Computed values

chalcopyrite CuAlS<sub>2</sub> (No. 122) (temperature: 300) was studied in r²SCAN, where its lattice thermal conductivity in its best direction at 300 K by the Boltzmann equation in r2SCAN equals 7.15 W/(m K), its mean lattice thermal conductivity with one isotope of each element at 300 K by the Boltzmann equation in r2SCAN equals 7.10 W/(m K), its share of the heat-carrying phonons' scattering that is by four-phonon collisions at 300 K by the Boltzmann equation in r2SCAN equals 14.0 %, its free path beyond which half of the heat is carried at 300 K by the Boltzmann equation in r2SCAN equals 322.6 nm, its lattice thermal conductivity along a at 300 K by the Boltzmann equation in r2SCAN equals 7.15 W/(m K) and its lattice thermal conductivity along b at 300 K by the Boltzmann equation in r2SCAN equals 7.15 W/(m K).